Pt on Si's site with added H near the interface of SiO2 on Si0.75Ge0.25(001) strained to Si, 3.4 Å into the Si0.75Ge0.25 from interface 1 | HISS (remark: one site in one model; shallow levels aren't counted) | lowest-energy charge state with the Fermi level at the Si0.75Ge0.25 valence band edge: 1 e | favored charge state under n-type-limit conditions, EF = EC of Si0.75Ge0.25: -1 e
near-interface germanium interstitial in HfO2/SiO2/strained Si0.75Ge0.25(001) (lattice-matched in plane to Si), 7.0 Å into the Si0.75Ge0.25 from interface 4, the lower (001) face of Si0.75Ge0.25 against SiO2, bonded to 2 Ge + 4 Si at charge +2, bonded to 3 Si at charge -2 | r2SCAN meta-GGA (remark: one site in one model; shallow levels aren't counted) | lowest-energy charge state with the Fermi level at the Si0.75Ge0.25 valence band edge: 2 e | favored charge state under n-type-limit conditions, EF = EC of Si0.75Ge0.25: 0.00 e
C on Si's site with added H near the interface of pseudomorphic Si0.75Ge0.25 on Si(001), 3.4 Å into the Si0.75Ge0.25 from interface 1 | HISS (remark: one site in one model; shallow levels aren't counted) | lowest-energy charge state with the Fermi level at the Si0.75Ge0.25 valence band edge: 1 e | favored charge state under n-type-limit conditions, EF = EC of Si0.75Ge0.25: -1 e